Within a mean-field microkinetic model on r2SCAN+rVV10//rev-vdW-DF2 (worse than guessing on published processes), thermal ALD of ZrSi2 on Si-terminated ZrSi2(021) (axes c < a < b) from Zr(CH3)2Cp2, then SiH2Cl2 (doses: 10 Pa for 2 s then 100 Pa for 10 s, with 5 s purges) (remark: this model missed its lab check; the model has no sink for the precursor's carbon, so any that stays limits growth; some by-products' volatility is assumed; no growth of ZrSi2, with solid SiC favoured; that may be false, as this functional puts deposition too far uphill) is found to have a net number of Si atoms deposited per unit area per cycle at 400 °C of 0.00 atoms/nm² and a net number of Zr atoms deposited per unit area per cycle at 400 °C of 0.00 atoms/nm².